Calculated properties

According to PBEsol, γ-VH2 [Fm-3m] has a frequency of the softest optical mode at the Brillouin-zone center of 1206 1/cm, a highest zone-centre vibrational wavenumber excluding the longitudinal-optical (LO) shift of 1384 1/cm and a frequency ω for in-phase motion of hydrogen and its periodic copies of 1287 1/cm.
According to r2SCAN, Li8GeO6 [Cm] has an E_f of -2.0 eV atom⁻¹.